DFT results

r2SCAN ΔSCF on r2SCAN+rVV10 geometries run on dried a-SiO₂ with strained, exposed Si atoms and 1.4 free OH groups per nm², C atom (bonded to 3 H and N; C-N 1.45 Å; one of 3 alike) of intact adsorbed Hf(NEtMe)4, coverage 0.69 per nm² (remark: not checked against measurements; one small patch, and a learned potential made the glass; the surface is metastable, as it has a lower form; at best metastable, as a reacted form is lower) finished: C 1s binding energy shift vs. C bound to 3 H and N in gaseous TEMAH = 0.32 eV, initial-state component of the C 1s XPS chemical shift relative to carbon bonded to 3 H and N in gaseous tetrakis(ethylmethylamido)hafnium = 0.88 eV, C 1s core-level shift (final-state part only) vs. C bonded to 3 H and N in gas-phase tetrakis(ethylmethylamino)hafnium = -0.56 eV
r2SCAN ΔSCF run on β-Si₃N₄ in P6₃/m, hexagonal, nearest-neighbor C_{N}–Va_{N} pair, charge +2, on the N site with 3 Si at 1.73 Å and the N site with 3 Si at 1.73 to 1.74 Å, atom: C with 3 Si at 1.68 to 1.78 Å, part of the defect (remark: such values missed their lab check) finished: C 1s core-level binding energy shift relative to substitutional C on the Si site in charge state 0 = -6.57 eV, initial-state contribution to the C 1s core-level shift relative to substitutional C on the Si site in charge state 0 = -6.20 eV, core-hole screening contribution to the C 1s binding-energy shift with respect to substitutional C_Si with charge 0 = -0.37 eV
PBEsol ΔSCF on r2SCAN+rVV10 geometries run on 0.5 ML O(3-fold hollow)/Mo(110)-(2×1), C atom (in C4H10Ga; bonded to 3 H and C; one of 2 alike) of reacted GaEt3 (split into C4H10Ga (on O) and C2H5 (on Mo)), coverage 0.89 per nm² (remark: not checked against measurements; other products may be lower; the hole is probably overscreened in this small cell) finished: C 1s binding energy shift relative to C bonded to 3 H and C in gas-phase triethylgallium, after adding the work function of the adsorbate-free surface = -0.31 eV
r2SCAN ΔSCF on r2SCAN+rVV10 geometries run on bare amorphous Al2O3, C atom (in CH3; bonded to 3 H, and to Al of the surface) of reacted AlMe3 (split into C2H6Al (on Al and O) and CH3 (on Al)), coverage 0.90 per nm² (remark: not checked against measurements; one small patch, and a learned potential made the glass; other products may be lower) finished: chemical shift of the carbon 1s binding energy relative to carbon bound to 3 H and Al in vapour-phase trimethylaluminium = -0.67 eV, initial-state C 1s CLS (ref.: C bonded to 3 H and Al in gas-phase TMA, AlMe3) = 0.38 eV, final-state (screening) part of the C 1s shift (relative to C bonded to 3 H and Al in gaseous AlMe3) = -1.05 eV